- 4H-SiC (P63mc), Ca on Si's site, 4H polytype, quasi-cubic (k) Si site, charge -2, no free-carrier scattering, 1e20 defects/cm³: HSE06 (partly with r²SCAN force constants) + T-matrix and Boltzmann transport (remark: the same calculation in r2SCAN missed its lab check on dopants that give free carriers; the defect's scattering is probably a little low; from a small supercell, whose images affect the defect strongly) mean phonon-defect scattering rate from the force-constant change alone (2 THz) 0.53 ns⁻¹, mean phonon-defect scattering rate from the force-constant change alone (3 THz) 3.3 ns⁻¹, mean phonon-defect scattering rate from the force-constant change alone (4 THz) 21 ns⁻¹, mean phonon-defect scattering rate from the force-constant change alone (6 THz) 310 ns⁻¹, mean phonon-defect scattering rate from the force-constant change alone (8 THz) 110 ns⁻¹, mean phonon-defect scattering rate from the force-constant change alone (12 THz) 73 ns⁻¹
- rhombohedral IGZO (R3m), Be-on-In substitution, ordered structure, charge state -1, off-center Be, free-carrier scattering neglected, defect concentration 1 × 10²⁰ cm⁻³: PBEsol (partly with r²SCAN force constants) + T-matrix and Boltzmann transport (remark: the same calculation in r2SCAN missed its lab check on dopants that give free carriers; the defect's scattering is probably a little low; the real, disordered material conducts heat much less well) mean phonon-defect scattering rate from the force-constant change alone (0.5 THz) 0.024 ns⁻¹, mean phonon-defect scattering rate from the force-constant change alone (1 THz) 0.39 ns⁻¹, mean phonon-defect scattering rate from the force-constant change alone (1.5 THz) 2.2 ns⁻¹, mean phonon-defect scattering rate from the force-constant change alone (2 THz) 27 ns⁻¹, mean phonon-defect scattering rate from the force-constant change alone (3 THz) 71 ns⁻¹, mean phonon-defect scattering rate from the force-constant change alone (4 THz) 77 ns⁻¹
- diamond (carbon), Zn interstitial, charge state -1, 1 unpaired electron, free-carrier scattering neglected, defect concentration 1 × 10²⁰ cm⁻³: HSE06 (partly with r²SCAN force constants) + T-matrix and Boltzmann transport (remark: the same calculation in r2SCAN missed its lab check on dopants that give free carriers; leaves out scattering by the defect's spin or reorientation; from a small supercell, whose images affect the defect strongly) mean phonon-defect scattering rate from the force-constant change alone (4 THz) 0.36 ns⁻¹, mean phonon-defect scattering rate from the force-constant change alone (6 THz) 2.1 ns⁻¹, mean phonon-defect scattering rate from the force-constant change alone (8 THz) 11 ns⁻¹, mean phonon-defect scattering rate from the force-constant change alone (12 THz) 87 ns⁻¹, mean phonon-defect scattering rate from the force-constant change alone (16 THz) 170 ns⁻¹, mean phonon-defect scattering rate from the force-constant change alone (24 THz) 140 ns⁻¹
- alpha-aluminium oxide, C-on-O substitution, q = -2, defect density 1×10²⁰ cm⁻³, without phonon-carrier scattering: PBEsol (partly with r²SCAN force constants) + T-matrix and Boltzmann transport (remark: the same calculation in r2SCAN missed its lab check on dopants that give free carriers; the defect's scattering is probably a little low; the change in the bonds probably reaches beyond the atoms calculated) mean phonon-defect scattering rate from the force-constant change alone (2 THz) 0.46 ns⁻¹, mean phonon-defect scattering rate from the force-constant change alone (3 THz) 2.4 ns⁻¹, mean phonon-defect scattering rate from the force-constant change alone (4 THz) 8.6 ns⁻¹, mean phonon-defect scattering rate from the force-constant change alone (6 THz) 120 ns⁻¹, mean phonon-defect scattering rate from the force-constant change alone (8 THz) 150 ns⁻¹, mean phonon-defect scattering rate from the force-constant change alone (12 THz) 170 ns⁻¹
- wurtzite aluminium nitride (P6_3mc), Mo-on-Al substitution, charge state +1, 2 unpaired electrons, free-carrier scattering neglected, defect concentration 1 × 10²⁰ cm⁻³: PBEsol (partly with r²SCAN force constants) + T-matrix and Boltzmann transport (remark: the same calculation in r2SCAN missed its lab check on dopants that give free carriers; the defect's scattering is probably a little low; leaves out scattering by the defect's spin or reorientation) mean phonon-defect scattering rate from the force-constant change alone (2 THz) 0.65 ns⁻¹, mean phonon-defect scattering rate from the force-constant change alone (3 THz) 4.5 ns⁻¹, mean phonon-defect scattering rate from the force-constant change alone (4 THz) 28 ns⁻¹, mean phonon-defect scattering rate from the force-constant change alone (6 THz) 71 ns⁻¹, mean phonon-defect scattering rate from the force-constant change alone (8 THz) 65 ns⁻¹, mean phonon-defect scattering rate from the force-constant change alone (12 THz) 46 ns⁻¹
- bixbyite indium sesquioxide, Ga-on-In substitution, In position of site symmetry S6, defect charge +2, defect density 1E20/cm³, electron-phonon scattering not included: r²SCAN + T-matrix and Boltzmann transport (remark: this method missed its lab check on dopants that give free carriers; the defect's scattering is probably a little low; rough, as an atom is too loosely held to be harmonic) mean phonon-defect scattering rate from the force-constant change alone (0.5 THz) 0.21 ns⁻¹, mean phonon-defect scattering rate from the force-constant change alone (1 THz) 4.0 ns⁻¹, mean phonon-defect scattering rate from the force-constant change alone (1.5 THz) 32 ns⁻¹, mean phonon-defect scattering rate from the force-constant change alone (2 THz) 100 ns⁻¹, mean phonon-defect scattering rate from the force-constant change alone (3 THz) 140 ns⁻¹, mean phonon-defect scattering rate from the force-constant change alone (4 THz) 110 ns⁻¹
- zinc-blende aluminium arsenide (F-43m), Si-on-Al substitution, q = +1, defect density 1×10²⁰ cm⁻³, without phonon-carrier scattering: r²SCAN + T-matrix and Boltzmann transport (remark: this method missed its lab check on dopants that give free carriers; the defect's scattering is probably a little low) mean phonon-defect scattering rate from the force-constant change alone (0.5 THz) 0.0016 ns⁻¹, mean phonon-defect scattering rate from the force-constant change alone (1 THz) 0.029 ns⁻¹, mean phonon-defect scattering rate from the force-constant change alone (1.5 THz) 0.20 ns⁻¹, mean phonon-defect scattering rate from the force-constant change alone (2 THz) 1.2 ns⁻¹, mean phonon-defect scattering rate from the force-constant change alone (3 THz) 16 ns⁻¹, mean phonon-defect scattering rate from the force-constant change alone (4 THz) 19 ns⁻¹
- zinc-blende GeSi (F-43m), Sb-on-Si substitution, ordered approximant, net defect charge +1 e, 1×10²⁶ defects/m³, e-ph scattering omitted: PBEsol (partly with r²SCAN force constants) + T-matrix and Boltzmann transport (remark: the same calculation in r2SCAN missed its lab check on dopants that give free carriers; the real, disordered material conducts heat much less well) mean phonon-defect scattering rate from the force-constant change alone (0.5 THz) 0.0011 ns⁻¹, mean phonon-defect scattering rate from the force-constant change alone (1 THz) 0.023 ns⁻¹, mean phonon-defect scattering rate from the force-constant change alone (1.5 THz) 0.20 ns⁻¹, mean phonon-defect scattering rate from the force-constant change alone (2 THz) 2.4 ns⁻¹, mean phonon-defect scattering rate from the force-constant change alone (3 THz) 26 ns⁻¹, mean phonon-defect scattering rate from the force-constant change alone (4 THz) 14 ns⁻¹